| formula | space group | method | result |
|---|---|---|---|
| La8CoRh2Au | P2/m | r2SCAN | closest La–Co contact distance 2.68 angstrom; closest La–Rh contact distance 2.83 angstrom; closest La–Au contact distance 3.03 angstrom |
| Ta4FeP | P4/mcc | r2SCAN | shortest Fe–Fe bond length 2.47 angstrom; shortest P–P bond length 2.47 angstrom; closest Ta–Fe contact distance 2.59 angstrom |
| Sc2PtB6 | Pbam | r2SCAN | shortest B–B bond length 1.70 angstrom; closest Pt–B contact distance 2.30 angstrom; closest Sc–B contact distance 2.49 angstrom |
| strontium iron niobate | Fm-3m | r²SCAN+U | closest Nb–O contact distance 1.98 angstrom; closest Fe–O contact distance 2.00 angstrom; closest Sr–O contact distance 2.81 angstrom |
| DyNiSn | Pnma | r2SCAN | closest Ni–Sn contact distance 2.58 angstrom; closest Dy–Ni contact distance 2.99 angstrom |
| CaAu3AlSn | C2/c | r2SCAN | closest Au–Al contact distance 2.54 angstrom; closest Au–Sn contact distance 2.74 angstrom; closest Ca–Au contact distance 3.02 angstrom |
| Sc2Co3Ir | P63/mmc | r2SCAN | shortest Co–Co bond length 2.35 angstrom; closest Co–Ir contact distance 2.57 angstrom; closest Sc–Ir contact distance 2.85 angstrom |
| Na2CdSn | P63/mmc | r2SCAN | closest Cd–Sn contact distance 2.88 angstrom; shortest Na–Na bond length 3.33 angstrom |
| C18H8Cl2F3N5O2 | P-1 | r²SCAN+rVV10 | closest C–H contact distance 1.08 angstrom; closest C–N contact distance 1.16 angstrom; closest O–N contact distance 1.23 angstrom; closest C–F contact distance 1.34 angstrom; shortest N–N bond length 1.34 angstrom; shortest C–C bond length 1.38 angstrom |
| Y2Au5Si3 | Cmc21 | r2SCAN | closest Au–Si contact distance 2.43 angstrom; closest Y–Si contact distance 3.00 angstrom |
| dimolybdenum nitride | R-3m | r2SCAN | closest Mo–N contact distance 2.15 angstrom |
| HfZr2Fe3 | P4/mmm | r2SCAN | closest Hf–Fe contact distance 2.73 angstrom; closest Zr–Fe contact distance 2.75 angstrom |
| CsCrP2Se6S | C2 | r²SCAN+rVV10 | closest P–S contact distance 2.15 angstrom; closest P–Se contact distance 2.18 angstrom; closest Cr–Se contact distance 2.53 angstrom; closest Cs–S contact distance 3.53 angstrom |
| C4H16Cl2CuN4O8 | P-1 | r²SCAN+rVV10 | closest N–H contact distance 1.02 angstrom; closest H–C contact distance 1.09 angstrom; closest O–Cl contact distance 1.44 angstrom; closest N–Cu contact distance 2.01 angstrom |
| LiZrPt | Cmcm | r2SCAN | shortest Li–Li bond length 2.57 angstrom; closest Li–Pt contact distance 2.72 angstrom; closest Zr–Pt contact distance 2.75 angstrom |
| Sc2Co3Si4 | Cmce | r2SCAN | closest Co–Si contact distance 2.30 angstrom; closest Sc–Co contact distance 2.72 angstrom |
| SrCa5Sb4 | C2/m | r²SCAN+rVV10 | closest Ca–Sb contact distance 3.03 angstrom; closest Sr–Sb contact distance 3.32 angstrom |
| La5S6 | C2/m | r²SCAN+rVV10 | closest La–S contact distance 2.91 angstrom |
| Hf6RhAs2 | P-62m | r2SCAN | closest Hf–Rh contact distance 2.61 angstrom; closest Hf–As contact distance 2.84 angstrom |
| AgPdSnSe4 | Imma | r2SCAN | closest Pd–Se contact distance 2.55 angstrom; closest Ag–Se contact distance 2.56 angstrom; closest Sn–Se contact distance 2.67 angstrom |
| Ni3Bi2Te2 | C2/m | r²SCAN+rVV10 | closest Ni–Te contact distance 2.45 angstrom; closest Ni–Bi contact distance 2.54 angstrom |
| RbGaAs | C2/m | r²SCAN+rVV10 | closest Ga–As contact distance 2.55 angstrom; closest Rb–As contact distance 3.23 angstrom |
| Ca3LaGe2 | Pmc21 | r2SCAN | closest Ca–Ge contact distance 2.96 angstrom; closest La–Ge contact distance 3.15 angstrom |
| La3Rh2Cu2Ge2Si2 | Immm | r2SCAN | closest Cu–Ge contact distance 2.41 angstrom; closest Cu–Si contact distance 2.43 angstrom; closest Rh–Si contact distance 2.44 angstrom; closest La–Ge contact distance 3.18 angstrom |
| Co3Ir5 | C2/c | r2SCAN | closest Co–Ir contact distance 2.59 angstrom; shortest Ir–Ir bond length 2.62 angstrom |
| Ca3Pd6Bi5 | Immm | r2SCAN | closest Pd–Bi contact distance 2.75 angstrom; closest Ca–Pd contact distance 3.02 angstrom |
| Na2UNpO6 | P21/c | r²SCAN+U | closest Np–O contact distance 2.07 angstrom; closest U–O contact distance 2.07 angstrom; closest Na–O contact distance 2.38 angstrom |
| Sn5Po6 | C2/m | r²SCAN+rVV10 | closest Sn–Po contact distance 3.12 angstrom |
| Ti4Ga2CN | P-3m1 | r2SCAN | closest Ti–N contact distance 2.09 angstrom; closest Ti–C contact distance 2.10 angstrom; closest Ti–Ga contact distance 2.78 angstrom |
| ScZr2NiCu2Ga3 | Amm2 | r2SCAN | closest Cu–Ga contact distance 2.51 angstrom; closest Ni–Ga contact distance 2.51 angstrom; closest Sc–Ni contact distance 2.67 angstrom; closest Zr–Ni contact distance 2.68 angstrom |
| MoNi15Al4 | P4/mmm | r2SCAN | closest Ni–Al contact distance 2.46 angstrom; shortest Ni–Ni bond length 2.48 angstrom; closest Mo–Ni contact distance 2.51 angstrom |
| CeRu2Si2 | I4/mmm | r2SCAN | closest Ru–Si contact distance 2.38 angstrom; closest Ce–Ru contact distance 3.21 angstrom |